compound  symmetry  theory  result  observed
manganese nickel phosphide MnNi4P  #63  r2SCAN meta-GGA  density 7.94 g/cm³; energy above competing phases 76 meV/atom; cohesive energy 4.53 eV/atom; states at Fermi level 0.78 per eV per atom  -
barium platinum silicide BaPtSi  #109  DFT (PBE)  density 7.91 g/cm³; cohesive energy 4.76 eV/atom; states at Fermi level 0.40 per eV per atom  -
NiTeCl  P42/mmc  r2SCAN meta-GGA  density 5.39 g/cm³; energy above competing phases 106 meV/atom; cohesive energy 3.28 eV/atom; states at Fermi level 0.36 per eV per atom  -
Fe-Co-Ni compound FeCo2Ni  #225  r2SCAN meta-GGA  density 8.70 g/cm³; energy above competing phases 99 meV/atom; cohesive energy 4.72 eV/atom; states at Fermi level 0.68 per eV per atom  -
Th3O4NH  #156  r2SCAN meta-GGA  density 9.73 g/cm³; energy above competing phases 8 meV/atom; cohesive energy 7.31 eV/atom  -
foordite (Nb2SnO6)  -  r2SCAN+rVV10  density 5.75 g/cm³; energy above competing phases -31 meV/atom; cohesive energy 6.43 eV/atom  -
Cs-Sr-Mg-Bi compound Cs2SrMgBi2  #72  r2SCAN+rVV10  density 5.09 g/cm³; energy above competing phases 20 meV/atom; cohesive energy 2.49 eV/atom  -
lithium aluminum ruthenium oxide LiAl2RuO6  #146  r2SCAN meta-GGA  density 4.66 g/cm³; energy above competing phases 51 meV/atom; cohesive energy 5.56 eV/atom  -
VBeAsO6  #1  r2SCAN meta-GGA  density 2.58 g/cm³; energy above competing phases 79 meV/atom; cohesive energy 5.20 eV/atom  -
actinium chloride AcCl3  #176  r2SCAN+rVV10  density 4.84 g/cm³; cohesive energy 4.91 eV/atom  density 4.81 g/cm³
Sc-Sn compound Sc3Sn  #223  r2SCAN meta-GGA  density 4.59 g/cm³; energy above competing phases 63 meV/atom; cohesive energy 4.28 eV/atom; states at Fermi level 0.70 per eV per atom  -
W2Li2CN2  #194  r2SCAN meta-GGA  density 10.89 g/cm³; cohesive energy 5.81 eV/atom; states at Fermi level 0.05 per eV per atom  -
WLi3O3F3  #12  r2SCAN+rVV10  density 5.37 g/cm³; energy above competing phases 51 meV/atom; cohesive energy 5.25 eV/atom  -
double perovskite OsZnBa2O6  -  r2SCAN meta-GGA  density 7.85 g/cm³; energy above competing phases -24 meV/atom; cohesive energy 5.22 eV/atom; states at Fermi level 0.54 per eV per atom  -
Li3ScB2O6  #14  r2SCAN+rVV10  density 2.68 g/cm³; energy above competing phases 8 meV/atom; cohesive energy 6.06 eV/atom  -
Hf-Cu-Al compound Hf2CuAl3  #194  r2SCAN meta-GGA  density 8.46 g/cm³; energy above competing phases 5 meV/atom; cohesive energy 5.06 eV/atom; states at Fermi level 0.53 per eV per atom  -